Calculated properties

Calculations on a Zn atom (neighbours O at 1.88 and 1.98 Å; H at 1.69 Å; nearest metal In at 2.66 Å; 1.69 Å from the defect) at an O vacancy holding one H (charge -1; as H on metal; the missing O was bonded to 2 In and 1 Zn; nearest metals Zn at 1.8 Å, In at 2.3 Å, In at 2.3 Å, Ga at 3.2 Å and Ga at 3.7 Å) in underdense amorphous InGaZnO$_4$ of density 4.75 g/cm³ with r²SCAN ΔSCF (remark: not checked against measurements; a learned potential made the glass; metals trap two of the electrons, and in HSE06 such forms are almost never as stable as charge +1; without the cell's charged background, about 0.2 eV higher per unit of positive charge) yield a Zn 2p XPS binding energy shift vs. the mean over Zn atoms in the defect-free film of 0.33 eV.